Compound & Symmetry & Case & Method & Remark & Result & experimental value \\
\hline
alpha-quartz GeO2 & P3121 & +3% biaxial strain in the (0001) plane, other dimensions held & DD-RSH-CAM & - & calculated smallest direct gap 8.066 eV & unstrained GeO2 (hexagonal, quartz type, P3121): band gap 6.6 eV \\
cubic In$_4$AsBi$_3$ & P$\bar{4}$3m & - & SevenNet-0 (machine-learned potential) & - & lowest optical phonon at the zone centre (negative if imaginary) 37.79 cm⁻¹ & - \\
Cs2Cu2Cl2IBr & Amm2 & - & AM05 & - & volume 32.1 Å³ per atom & - \\
Si7C5 & P31m & - & r²SCAN & - & volume 11.7 Å³ per atom & - \\
hexagonal KTe & P6$_3$/mmc & - & LDA & without LO-TO splitting & top optical phonon 172 cm⁻¹ & - \\
W5Ru3 & Pm & - & SG4 & doubtful: it includes the strain energy of another functional's geometry & energy of formation 0.15 eV per atom & - \\
tetragonal In$_{2}$CoAgAu$_{2}$ & P$\bar{4}$m2 & - & PBEsol & not the ground state & elastic constant C44 28.31 GPa; largest spin moment on one atom 1.704 μB & - \\
rhombohedral In$_3$Ga$_3$AlAs$_7$ & R3m & lattice fixed to that of In$_3$Ga$_3$AlP$_7$ & HSE12 & - & calculated smallest direct gap 1.617 eV & - \\